DFT results

With r²SCAN, we obtain for an ordered substitutional alloy with B occupying 1/2 of the Al sites in aluminum nitride (AlN) (#186) (wurtzite, neutral AlBN2 cell (Cm), whole (0001) planes of B, shear on the (10-10) plane in the [-12-10] direction, other stresses relaxed) (remark: the cell distorts with no load, and only one orientation of that was followed; B has broken a bond, so the cell is no longer wurtzite) a distance between the Al-N neighbours that the load stretches most (at 14% shear strain) of 1.938 Å, a distance between the Al-N neighbours that the load stretches most (at 15.8% shear strain) of 1.941 Å and a distance between the Al-N neighbours that the load stretches most (at 17.5% shear strain) of 1.942 Å.